Si substituting for Ti at the metastable form of the coincidence interface of C54 TiSi2(001) with N-terminated wurtzite AlN(000-1), most stable site, one antisite atom per 0.79 nm², matched at 4:9 surface cells, rotated by 0.1°, AlN strained by 2.5% and 1.9%, with a the shortest axis and c the longest | r2SCAN meta-GGA (remark: an idealized interface, with no sites tried inside the AlN; the clean interface may be only metastable) | minimum Si-N distance from the antisite atom 1.83 Å | d_min(Si-Si) from the antisite atom 2.44 Å | minimum Si-Ti distance from the antisite atom 2.46 Å | Bader partial charge of the Si antisite defect atom 0.37 e | volume of the Voronoi cell centred on the Si antisite atom 15.2 Å3
Si substituting for Co at the coincidence interface of Si-terminated CoSi2(111) with N-terminated WC-type TaN(0001), most favourable site, a single antisite atom per 0.86 nm², 7:12 in-plane cell ratio, misoriented by 10.9°, TaN strained -2.2%/-2.2% | r2SCAN meta-GGA (remark: an idealized interface, with no sites tried inside the TaN; a lower structure may exist; the clean interface may be only metastable) | minimum Si-N distance from the antisite atom 1.81 Å | d_min(Si-Si) from the antisite atom 2.42 Å | Bader partial charge of the Si antisite defect atom 1.23 e | Hirshfeld local moment of the Si antisite 0.00 Bohr magnetons | volume of the Voronoi cell centred on the Si antisite atom 11.2 Å3